DFT results

We ran DFT (r2SCAN) on a (110)-oriented surface of Au5Hf3 in P4/mmm (7.4 Å thin film) and found that its density of states within about 0.2 eV of the Fermi level is 0.577 states/eV per atom. When a (010)-oriented surface of ZnCdSeTe in Cc (12.9 Å thin film) is calculated with DFT (PBEsol), the electron affinity is 4.05 eV. We ran DFT (PBEsol) on a neutral vacant copper site (Va_Cu) in CuAu3Ba2 in Fmmm (36 atoms/cell) and found that its density of states within about 0.4 eV of the Fermi level is 0.390 states/eV per atom. When a (100)-oriented surface of Pd3Rh in I4/mmm (7.7 Å thin film) is calculated with DFT (r2SCAN), the density of states within about 0.2 eV of the Fermi level is 1.256 states/eV per atom, the spin polarisation near the Fermi level is -39.62 % and the largest spin moment on one atom is 1.291 μB. When a (110)-oriented surface of Ni5Sc4Ca in P4/mmm (6.7 Å thin film) is calculated with DFT (LDA), the work function is 3.55 eV. When a neutral O vacancy in Sr3InO in Pm-3m (40-atom cell) is calculated with DFT (r2SCAN), the density of states within about 0.4 eV of the Fermi level is 0.659 states/eV per atom. When a neutral vacant oxygen site (Va_O) in AlZrSr2O6 in Fm-3m (30-atom simulation cell, with respect to the elemental phases) is calculated with hybrid DFT (HSE06) (remark: doubtful: it includes the strain energy of another functional's geometry), the defect formation energy is -1.33 eV. When a neutral Sn interstitial in ZnIn2SnO6 in R3 (40-atom cell, from the pure elements) is calculated with DFT (PBEsol), the defect formation energy is 5.35 eV. When the (100) surface of CoTi2Si2 in P4/mbm (8.8 Å film) is calculated with hybrid DFT (HSE06), the calculated band gap is 0.00 eV. We ran DFT (r2SCAN) on a hydrogen atom occupying an oxygen lattice site (H_O) in rhombohedral BTO in R3m (sublattice concentration 1/21) and found that its substitution energy is 4.37 eV. When a (100)-oriented surface of PdCo3 in I4/mmm (3.6 Å thin film) is calculated with HISS, the net moment is 1.55 μB per atom. We ran DFT (PBEsol) on LaRhGa in P4/nmm and found that its density of states within about 0.2 eV of the Fermi level is 0.751 states/eV per atom, its shear modulus (Hill average) is 32.23 GPa, its Young's modulus (Hill average) is 84.14 GPa, its elastic constant C11 is 134.4 GPa, its elastic constant C12 is 61.81 GPa and its elastic constant C13 is 42.25 GPa. We ran DFT (LDA) on a neutral vacant fluorine site (Va_F) (site 2 of 6) in K2AsHF6 in P1 (30 atoms/cell) (remark: doubtful) and found that its calculated widest gap near the Fermi level is 2.398 eV. We ran OFR2 on W3V2N5 in P-6m2 and found that its density of states within about 0.4 eV of the Fermi level is 0.396 states/eV per atom. When PdTa5 in P-1 is calculated with PET-OMat-S (machine-learned potential), the volume is 17.8 Å³ per atom. We ran hybrid DFT (HSE06) on neutral chromium on the antimony site (Cr_Sb) in MnCrSb2O8 in Cmmm (24 atoms/cell) (remark: not the ground state) and found that its calculated gap between filled and empty levels is 0.030 eV, its net spin moment of the cell is 15 μB and its largest spin moment on one atom is 3.496 μB. When neutral silicon on the germanium site (Si_Ge) (site 1 of 2) in Ge2Si9C in Cm (48 atoms/cell) is calculated with DD-PBE0, the calculated widest gap near the Fermi level is 0.777 eV and the calculated gap between filled and empty levels is 0.777 eV. We ran PBEsol+D3(BJ) on a (110)-oriented surface of SnRbCl2I in P2_1/m (9.2 Å thin film) (remark: doubtful: it includes the strain energy of another functional's geometry) and found that its surface energy is 0.21 J/m². When a strontium atom occupying a lutetium lattice site (Sr_Lu) in scheelite-type lutetium orthovanadate in I4_1/a (sublattice concentration 1/4) is calculated with BEEF-vdW, the net spin moment of the cell is 1 μB and the largest spin moment on one atom is 0.132 μB. We ran DFT (r2SCAN) on Tl3Cs2IBr4 in Cm (remark: doubtful) and found that its hole mass (harmonic mean over directions) is 1.160 m_e. We ran DFT (LDA) on a (100)-oriented surface of ZnPtIrZr in I-4m2 (10.2 Å thin film) (remark: doubtful: it includes the strain energy of another functional's geometry) and found that its surface energy is 2.49 J/m². We ran hybrid DFT (HSE06) on a (10-10)-oriented surface of AlGa2Zr6 in P-62m (19.5 Å thin film) and found that its density of states within about 0.2 eV of the Fermi level is 0.922 states/eV per atom. We ran hybrid DFT (HSE06) on Hf3PdCoSi4 in Cm and found that its volume is 15.5 Å³ per atom. When Nb2WSi6 in C222 is calculated with PBEsol+DMFT, the largest lasting moment of a d shell in the paramagnet is 0.035 μB and the largest instantaneous moment of a d shell is 1.708 μB.